Computed values

Calculations on an ordered monolayer of the carboxylic acid C13H26O2 (R-COOH → RCOO* + H*, R = dodecyl, H* on a surface anion) on bare AlN(10-10) surface (coverage 3.24 molecules nm⁻², 1 per surface cell) with BEEF-vdW on rev-vdW-DF2 geometries (remark: this kind of calculation missed its lab check; such changes were mostly too negative) yield a vacuum level shift ΔE_vac on coating, excluding band bending of -1.41 eV.

With r2SCAN+rVV10, we obtain for the reaction O-H* + Sn(iPr)(NMe2)3 → O-Sn(iPr)(NMe2)2* + HNMe2 (first ligand exchange) on amorphous InGaZnO4 with 6.9 OH per nm² (1.16 nm² cell) (remark: one patch of a glass that a learned potential made) an E_HOMO − E_vac of the slab before the reaction step of -5.87 eV, a slab LUMO energy relative to vacuum before the reaction step of -4.00 eV, a change in the supercell dipole moment along the outward surface normal from the pre-reaction surface to the TS of 0.45 e Å and a Hirshfeld charge Q_Hirsh (reacting O, TS) of -0.33 e.

Calculations on a free-standing (001) slab of antipolar orthorhombic (Pbca) ZrO2 with 6 cation layers (indexed on a 10.1 × 5.3 × 5.1 Å cell, clean surfaces, 1 Ti substituting for Zr per 53 Å² cell, dopants in the surface cation layer) with r2SCAN+rVV10 (remark: this method missed its lab check) yield an E_seg (vs. middle of the film, negative = favorable) of -0.908 eV per Ti.

With rev-vdW-DF2, we obtain for NO adlayer on Al-terminated Ni2Al3(10-11) (simulation cell of 1.21 nm² in the surface plane) (remark: the surface itself rearranges; at best metastable in rev-vdW-DF2) a work function of the adsorbate-covered surface at 5.8 per nm² of 5.22 eV and an average QTAIM (Bader) charge per adsorbate at 5.8 nm⁻² of -2.52 e.

Calculations on a vanadium dopant on an aluminum site in RhAl [Pm-3m, #221] with DFT (r2SCAN) yield a V Bader charge of 1.12 e, a local magnetic moment on V of 1.82 μB, an Ω_rel of 2.2 Å^3, a shortest vanadium-rhodium distance of 2.62 Å and a shortest vanadium-aluminum distance of 2.95 Å.

With harmonic transition-state theory on optB88-vdW//rev-vdW-DF2, we obtain for the reaction SiH3CH3* → SiH2CH3* + H* on Ni/Si-terminated NiSi(111) precovered with 1.9 (Cp) per nm² (1.54 nm² cell) (remark: the same calculation in rev-vdW-DF2 missed its lab check on clean surfaces' barriers) a 300 °C reverse rate constant per site at unit coverages, log10(k/s⁻¹) of -1.2.

Calculations on the gas-phase abstraction Sc(Me-amd)3 + OH → Sc(CH3NC(CH2)NCH3)(Me-amd)2 + H2O (Me-amd: N,N'-dimethylacetamidinate) with r2SCAN-D4//ωB97X-D3(BJ) (remark: the same calculation in ωB97M-V missed its lab check on transition metals' reaction enthalpies) yield a reaction enthalpy ΔHr (298 K) of -95.9 kJ mol⁻¹.

Calculations on an O atom (bonded to 1 H at 0.99 Å, 1 Zn at 1.98 Å and 1 In at 2.01 Å; bonded to the added H; 0.9 Å into the amorphous InGaZnO4 from the interface) at a Ga vacancy with added H (charge 0; 1.3 Å into the amorphous InGaZnO4 from the interface) in a stack of model 2 of an amorphous SiO2 film on amorphous InGaZnO4 with r2SCAN ΔSCF on HSE06 geometries (remark: atoms' shifts narrowly missed their lab check; one small model of the interface; includes a wider rearrangement of the stack; atoms move off their sites) yield an O 1s CLS vs. the same atom with the defect absent of 0.62 eV.

With DFT (r2SCAN), we obtain for a near-interface H_i at the GaN(0001)/Al2SiO5 interface (3.9 Å into the GaN from interface 1, the Ga face, (0001), of GaN against Al2SiO5, bonded to 1 N at charge +1, bonded to 3 Ga at charge -1, Fermi level at the VBM of GaN, against H2 molecules) (remark: one site in one model; its depth differs with its charge; not checked against measurements) a formation energy, charge state -1 of 4.29 eV.

Calculations on H transfer to the surface, BH2OC(CH3)(CHC(CH3)(O))* → BHOC(CH3)(CHC(CH3)(O))* + H*, on Ir(100) with harmonic transition-state theory on optB88-vdW//rev-vdW-DF2 (remark: the same calculation in rev-vdW-DF2 missed its lab check on barriers; no saddle was found on the path) yield a 300 °C reverse rate constant per site at unit coverages, log10(k/s⁻¹) of 7.7 and a log10 of the reactive sticking coefficient at 300 °C of 0.0.

Calculations on Al(CH3)3 adsorbed on Al/Sc-terminated Al3Sc(111) precovered with 2.5 (MeCp) per nm² (simulation cell of 2.03 nm² in the surface plane) with optB88-vdW//rev-vdW-DF2 (remark: the same calculation in rev-vdW-DF2 missed its lab check on clean surfaces; the surface itself rearranges; may include a further rebuilding of the surface) yield a surface binding energy of the adsorbate, Eb (negative if bound) of -0.79 eV.

With r2SCAN+rVV10, we obtain for 4H-SiC(000-1) with one H per top C atom, after an uptake of 4.1 HCl nm⁻² (lateral cell area of 0.98 nm²) (remark: a rebuilt layer, which a real surface needn't reach; on the hexagonally stacked one of this polytype's two terraces) an initial mean Bader charge on lifted surface Si with 3 bonds to added Cl of 2.91 e, a ⟨q_Bader⟩ after modification, lifted surface Si bonded to 3 added Cl of 2.95 e, an avg. Si–C backbond length, pre-modification (only bonds left intact, raised surface Si with 3 added Cl attached) of 1.873 Å and an average post-modification Si–C bond distance over the unbroken backbonds of lifted surface Si coordinated to 3 added Cl of 1.854 Å.

With RPBE, we obtain for Nb at the Σ13 (31-40)[0001] STGB in hcp Ru (0.83 nm² per solute atom) (remark: only its sign in r2SCAN was checked against measurements; the host has moments that may be an artifact) a change in Griffith work of interfacial separation per solute atom (Rice-Wang, negative if embrittling), solute kept at the site where cleavage finds it of 0.43 eV.

Calculations on atomic N on the ferromagnetically ordered Co(0001) surface (N coverage 4.2 atoms/nm² (2 per cell), most weakly bound adatom at its most stable site, the rest staying adsorbed) with rev-vdW-DF2 yield a lowest of the three N normal-mode frequencies in a rigid host of 466 cm-1, a vibrational wavenumber of N in the frozen host (intermediate mode of three) of 468 cm-1 and a N vib. freq. (fixed host, max. of 3 modes) of 566 cm-1.

With PBEsol ΔSCF on r2SCAN+rVV10 geometries, we obtain for an O atom (bonded to C, and to Al of the surface) of intact adsorbed acetic acid on bare amorphous Al2O3 (coverage 0.90 per nm²) (remark: one small patch, and a learned potential made the glass; at best metastable, as a reacted form is lower) an EB(O 1s) (adsorbate-free surface E_vac = 0, calibrated to one experimental line) of 539.36 eV and an O 1s chemical shift referenced to the substrate's own O 1s line of 2.47 eV.

Calculations on the recoil ejection of S from the surface of S-modified Cu(110) (16.7 S nm⁻² added to the bare surface) (single trajectory, topmost S bonded to 4 Cu atoms of the slab and given 5.734 eV of kinetic energy along the outward normal, 0.72 nm² supercell, T = 0 K) with r2SCAN molecular dynamics yield a force on sulfur directed back towards the surface at 9.11 fs of 2.27 eV/Å, a force on sulfur directed back towards the surface at 19.53 fs of 3.04 eV/Å, a force on sulfur directed back towards the surface at 32.38 fs of 2.00 eV/Å, a force on sulfur directed back towards the surface at 45.71 fs of 1.52 eV/Å, a force on sulfur directed back towards the surface at 66.15 fs of 1.00 eV/Å and a force on sulfur directed back towards the surface at 91.38 fs of 0.56 eV/Å.